* NaSrRhF6 (P312, no. 149): r2SCAN cell length a 5.508 Å, lattice parameter c 5.163 Å
* Ca2SnTe3 (P-3m1, no. 164), (11-20) facet, 13.4 Å thick film: HSE06 mean nearest-neighbor separation 3.048 Å, height difference between the highest and lowest nuclei in the film 11.51 Å, minimum interatomic distance 2.943 Å
* Sc2PdSi2 (P4/mbm, no. 127), (100) facet, 9.5 Å thick film: HSE06 calculated energy band gap 0.00 eV
* Sr2Cu (Pnma, no. 62), (010) facet, 6.4 Å thick film: HISS calculated energy band gap 0.00 eV
* cubic palladium diselenide, (001) facet, 6.2 Å thick film: LDA calculated energy band gap 0.00 eV; vs lab value: PdSe2 (orthorhombic, Pbca): band gap = 0.4 eV (polycrystal, thermal gap, p-type)
* Ba2AgLiTe2F2 (P-4m2, no. 115): r2SCAN V/N 24.9 Å3/atom
* CaLa2Ni2 (Cmmm, no. 65), (110) facet, 12.1 Å thick film: r2SCAN surface energy γ 0.88 J/m2
* PoHgSe2 (C2/m, no. 12), 2D sheet, layer count 4: HSE06+D3 mean nearest-neighbor separation 2.589 Å, thickness between the outermost atoms 14.31 Å, average interlayer distance d 3.892 Å